{"compound": "alpha-aluminium oxide", "system": "vacancy-Ge pair (V_Al–Ge_Al), charge +1, spin 3/2, about C3 symmetry, nucleus: Al with 6 O at 1.85 to 1.97 Å, 4.0 Å from the atom with the most spin, mean of 3 alike", "method": "HSE06", "remark": "a state with opposed spins is lower; the ground state is unsure; the isotropic part lacks core polarization", "smallest-magnitude principal component of A(²⁷Al) [MHz]": 0.70, "intermediate-magnitude principal component of A(²⁷Al) [MHz]": 0.81, "²⁷Al principal hyperfine constant Aii (largest in magnitude) [MHz]": 2.75}